Calculated properties

Calculations on Pd2SeI2 (P4_12_12, no. 92) with r²SCAN yield a mass per unit volume of 5.25 g/cm3 and an E_coh of 2.95 eV atom⁻¹.

Calculations on Al2Ti2SnSi2O13 (P312, no. 149) (temperature: 300) with r²SCAN yield a lattice thermal conductivity κL in the c direction at 300 K from the phonon BTE with the r2SCAN functional of 10.84 W/m·K.

With r2SCAN+rVV10, we obtain for Cs4Cd3Te7 (Cm) a formation energy of -0.84 eV atom⁻¹.

With PBEsol, we obtain for KPtSi2P (I4mm) a total magnetic moment per atom of 0.00 μ_B/atom.

Calculations on Hf6CCl12 (R-3, no. 148) with r²SCAN yield a mass per unit volume of 5.84 g/cm3, a decomposition energy ΔEd (compound minus competing phases) of 99 meV atom⁻¹ and an E_coh of 5.06 eV atom⁻¹.

With r²SCAN, we obtain for LiAg3 (Pm-3m, no. 221) a V/N of 16.5 Å³ per atom.

Calculations on HfTiAl5Si (Pmm2, no. 25) with r²SCAN yield a formation energy of -0.43 eV atom⁻¹.

Calculations on MgCu2Ga (P63/mmc) with r²SCAN yield a formation energy of -0.18 eV atom⁻¹.

With HSE06+D3, we obtain for MgSi(BO3)2 (R-3, no. 148) a computed band gap of 7.88 eV.

Calculations on Mg3Si2 (R-3c) with r²SCAN yield a mass per unit volume of 2.18 g/cm3, an E_coh of 2.97 eV atom⁻¹ and a total density of states (TDOS) at EF of 0.091 per eV per atom.

With derived from AMSET without the carriers' screening of phonons (r2SCAN's bands fitted to HSE06's, with spin-orbit coupling), and from the phonons' Boltzmann equation (r2SCAN+rVV10), we obtain for Cd2ZnAs6 (F222, no. 22) (temperature: 900, bands: hse06, carriers: holes, doping: 19) a figure of merit zT at 900 K and optimal hole doping, with κl scaled from its 300 K value of 2.01.

Calculations on the La2BeSiO6(210) surface (Fm-3m, no. 225) with r²SCAN (remark: may be polar) yield a surface energy γ of 1.65 J/m^2.